low-density non-crystalline InGaZnO₄ (mass density 5.24 g/cm³), O atom (bonded to 1 Ga and 2 Zn; 3.13 Å from the defect) at an O vacancy (charge 0; the missing O was bonded to 1 In, 1 Ga and 1 Zn; nearest metals In at 1.4 Å, Ga at 1.4 Å, Zn at 2.6 Å, Zn at 3.4 Å and Zn at 3.5 Å)
functional: LAK on r2SCAN geometries
remark: such values missed their lab check; a learned potential made the glass
C_Q(¹⁷O): 4.35 MHz